| Formula | Symmetry | System | Theory | Remark | Result |
|---|---|---|---|---|---|
| (001) Ba2NiN2 surface | I4/mmm | 18.9 Å slab | PBEsol+SOC | doubtful: it includes the strain energy of another functional's geometry | surface energy γ 0.59 J/m2 |
| (100) Rb2GeClBr3 surface | Immm | 10.3 Å slab | HSE06 | - | average nearest-neighbor distance ⟨dNN⟩ 2.846 Å; film thickness t from the outermost nuclear positions 8.294 Å; minimum nearest-neighbour distance 2.366 Å |
| arsenic (As) | P-3m1 | 2D sheet, layer number N = 1 | r²SCAN+D4 | - | CBM depth below vacuum 3.74 eV |
| Y4Ge2N | I4/mmm | Si substituting for Ge, 1 in 10 | PBEsol | - | substitutional energy 0.36 eV |
| ordered Cd0.25Hg0.75S0.5Te0.5 | R3m | - | r2SCAN | - | V/N 30.5 A^3/atom |
| Ag4Cu | - | thin film exposing the (0001) face, roughly 11 Å in thickness, a {111} face of the cubic parent, outermost silver substituted with palladium | HISS | - | electronic density of states near the Fermi level (within about 0.2 eV) 0.352 states/eV per atom |
| L12 MnPt3 | Pm-3m | As at the Mn position, sublattice concentration 1/8 | r2SCAN | - | length of lattice vector a 3.918 Å; ⟨dNN⟩ (dopant site, 12-fold coordination) 2.789 Å; ΔV_atom/V_atom 0.685 % |
| M-type GdTaO4 | C2/c | Cd substituting for Gd, 1 in 4 | MACE-MPA-0 (machine-learned potential) | - | substitutional energy 7.32 eV |